Calculated properties

near-interfacial H_i defect in an a-HfO₂/a-In₃GaZn₂O₈ stack, 3.0 Å into the amorphous In3GaZn2O8 from interface 1, bonded to 1 O at charge +1, bonded to 1 Hf + 1 Zn at charge -1 by HISS (remark: one site in one model; a metastable level in HSE06; its depth differs with its charge; the same calculation in HSE06 missed its lab check) => E_t − E_v (0/-1), a-In₃GaZn₂O₈ 1.64 eV